Calculated properties

| Compound | Space group | Theory | Result |
|---|---|---|---|
| C3H8ClNO4 | P21/c | r2SCAN+rVV10 | EFG Vzz (N) 1.79 ×10²¹ V/m²; η of the EFG at N 0.37; magnitude of the N quadrupole coupling constant 0.887 MHz; frequency of the uppermost N NQR line 0.747 MHz; EFG Vzz (Cl) -0.99 ×10²¹ V/m²; η of the EFG at Cl 0.92 |
| Gd1 K3 O7 Si2 | No. 193 | r2SCAN | EFG Vzz (Si) 2.60 ×10²¹ V/m²; η of the EFG at Si 0.13 |
| Ag1 K1 Se3 Ti1 | No. 11 | r2SCAN+rVV10 | EFG Vzz (K) -0.92 ×10²¹ V/m²; η of the EFG at K 0.54; magnitude of the K quadrupole coupling constant 1.35 MHz; frequency of the uppermost K NQR line 0.705 MHz; EFG Vzz (Ag) -1.93 ×10²¹ V/m²; η of the EFG at Ag 0.27 |
| Ca3Rh2As2 | Pbcm | r2SCAN | EFG Vzz (Rh) 13.5 ×10²¹ V/m²; η of the EFG at Rh 0.39 |
| Sc4Ni2Sn5 | P2/m | r2SCAN | EFG Vzz (Ni) -3.94 ×10²¹ V/m²; η of the EFG at Ni 0.81; magnitude of the Ni quadrupole coupling constant 15.4 MHz; frequency of the uppermost Ni NQR line 8.52 MHz |
| C32H34N2O2S2 | P-1 | r2SCAN+rVV10 | EFG Vzz (O) -14.1 ×10²¹ V/m²; η of the EFG at O 0.15; magnitude of the O quadrupole coupling constant 8.74 MHz; frequency of the uppermost O NQR line 2.61 MHz; EFG Vzz (N) -8.45 ×10²¹ V/m²; η of the EFG at N 0.13 |
| ThReBr | P-3m1 | r2SCAN+rVV10 | EFG Vzz (Re) -4.46 ×10²¹ V/m²; η of the EFG at Re 0.05; magnitude of the Re quadrupole coupling constant 209 MHz; frequency of the uppermost Re NQR line 62.8 MHz; EFG Vzz (Br) -1.06 ×10²¹ V/m²; η of the EFG at Br 0.00 |
| Ag1 O3 Ta1 | No. 127 | r2SCAN | EFG Vzz (Ag) 6.62 ×10²¹ V/m²; η of the EFG at Ag 0.08; EFG Vzz (Ta) -2.44 ×10²¹ V/m²; η of the EFG at Ta 0.00; magnitude of the Ta quadrupole coupling constant 187 MHz; frequency of the uppermost Ta NQR line 40.1 MHz |